Calculated properties

[r2SCAN+rVV10] CuAlBr4 (space group Pnma, No. 62): bulk modulus B0 = 15 GPa
[DFT (PBEsol)] Ti7C4Bi3 (space group Immm, No. 71): bulk modulus B0 = 93 GPa
[r2SCAN+rVV10] NaHoGe2Te4 (space group P21/m, No. 11): bulk modulus B0 = 34 GPa
[r2SCAN+U] melilite-type Sr2MnSi2O7: bulk modulus B0 = 91 GPa
[r2SCAN+rVV10] InGa3Sb4 (space group Pmn21): bulk modulus B0 = 53 GPa
[r2SCAN+rVV10] CsHfReN4 (space group R-3m, No. 166): bulk modulus B0 = 49 GPa
[r2SCAN meta-GGA] Sc2Zr7N10 (space group P63/mmc, No. 194): bulk modulus B0 = 218 GPa
[r2SCAN+rVV10] Rb2LiCuMg2Te4 (space group C222, No. 21): bulk modulus B0 = 24 GPa
[r2SCAN+rVV10] Be4PTe2I (space group I-42m, No. 121): bulk modulus B0 = 58 GPa
[r2SCAN+rVV10] Cs4In3AlSi2P8 (space group P21212, No. 18): bulk modulus B0 = 33 GPa
[r2SCAN meta-GGA] Sr2Ca7(O2)(OH)16 (space group C2/m): bulk modulus B0 = 32 GPa
[r2SCAN+rVV10] CsTaWN4 (space group R-3m): bulk modulus B0 = 50 GPa
[r2SCAN meta-GGA] Ti3Ni2Si3 (space group Cmcm, No. 63): bulk modulus B0 = 176 GPa
[r2SCAN meta-GGA] La6Zr21C26 (space group Fm-3m, No. 225): bulk modulus B0 = 172 GPa
[r2SCAN meta-GGA] Ta4Co2N (space group Fd-3m, No. 227): bulk modulus B0 = 260 GPa
[r2SCAN+rVV10] Mg5Zn2AlSbTe7 (space group Pmm2): bulk modulus B0 = 43 GPa
[r2SCAN meta-GGA] Ca3RuO6 (space group R-3, No. 148): bulk modulus B0 = 115 GPa
[r2SCAN meta-GGA] Co5Ge (space group C2/m, No. 12): bulk modulus B0 = 197 GPa
[r2SCAN+rVV10] Ti2VFe6AlSi2 (space group Immm, No. 71): bulk modulus B0 = 250 GPa
[r2SCAN meta-GGA] Hf9ZrInGa3C6Sb (space group P3m1): bulk modulus B0 = 144 GPa
[r2SCAN meta-GGA] Ti18S19 (space group Cm, No. 8): bulk modulus B0 = 138 GPa
[r2SCAN meta-GGA] LiGaS2 (space group I-42d, No. 122): bulk modulus B0 = 48 GPa
[r2SCAN+rVV10] BaLu2Hf4S12 (space group P-1, No. 2): bulk modulus B0 = 40 GPa
[r2SCAN meta-GGA] LaAlBr6 (space group P-1, No. 2): bulk modulus B0 = 4 GPa
[r2SCAN meta-GGA] Ti8N7 (space group P-1, No. 2): bulk modulus B0 = 262 GPa
[r2SCAN meta-GGA] RbHf7N8 (space group P-3m1, No. 164): bulk modulus B0 = 207 GPa
[r2SCAN+rVV10] Ba5Bi2Te2 (space group R3, No. 146): bulk modulus B0 = 28 GPa
[r2SCAN+rVV10] Ga3I (space group I-42d, No. 122): bulk modulus B0 = 32 GPa
[r2SCAN meta-GGA] GeSiO4 (space group C2221): bulk modulus B0 = 19 GPa
[r2SCAN meta-GGA] KMoO3 (space group Pm-3m, No. 221): bulk modulus B0 = 209 GPa
[r2SCAN+rVV10] SnO2 (space group P-3m1, No. 164): bulk modulus B0 = 72 GPa [experiment: SnO2 (cassiterite, P42/mnm): bulk modulus = 200 GPa (isothermal)]
[r2SCAN meta-GGA] TmZrGa4 (space group C2/m, No. 12): bulk modulus B0 = 102 GPa